Simulation summary

ordered Cs2K0.5Li0.5FeF6 in #166 was studied in r2SCAN+U, where its rms vibrational amplitude of cesium along a single axis at T = 0 K equals 0.048 angstrom, its rms vibrational amplitude of potassium along a single axis at T = 0 K equals 0.055 angstrom, its rms vibrational amplitude of lithium along a single axis at T = 0 K equals 0.093 angstrom, its rms vibrational amplitude of iron along a single axis at T = 0 K equals 0.044 angstrom and its rms vibrational amplitude of fluorine along a single axis at T = 0 K equals 0.074 angstrom.

Within r2SCAN+U+rVV10, molybdenum triiodide in #193 is found to have an rms vibrational amplitude of molybdenum along a single axis at T = 0 K of 0.041 angstrom and an rms vibrational amplitude of iodine along a single axis at T = 0 K of 0.046 angstrom.

Within r2SCAN, Ba2ZnRhO6 in Fm-3m is found to have an rms vibrational amplitude of barium along a single axis at T = 0 K of 0.035 angstrom, an rms vibrational amplitude of zinc along a single axis at T = 0 K of 0.042 angstrom, an rms vibrational amplitude of rhodium along a single axis at T = 0 K of 0.030 angstrom and an rms vibrational amplitude of oxygen along a single axis at T = 0 K of 0.060 angstrom.

sodium thioantimonite in #198 was studied in r2SCAN, where its rms vibrational amplitude of sodium along a single axis at T = 0 K equals 0.078 angstrom, its rms vibrational amplitude of antimony along a single axis at T = 0 K equals 0.043 angstrom and its rms vibrational amplitude of sulfur along a single axis at T = 0 K equals 0.063 angstrom.